First-principles data

Calculations on the orthorhombic ordered TaGa0.5Al0.5(110) surface (space group Pmmm) (11.6 Å film) with r2SCAN yield a density of states within about 0.2 eV of the Fermi level of 0.475 states/eV per atom.
Calculations on a sheet of hexagonal BN (space group P-6m2) (2 layers) with LDA yield a cleavage energy of 0.19 J/m2.
Calculations on a neutral V_{Al} center (5-fold site) in rhombohedral Al2O3 (space group R3m) (35-atom cell, O-rich) with r2SCAN yield a formation energy of 4.05 eV.
Calculations on the rhombohedral CuZn(10-10) surface (space group R-3m) (6.0 Å film) with rev-vdW-DF2 (remark: doubtful) yield a density of states within about 0.2 eV of the Fermi level of 0.349 states/eV per atom.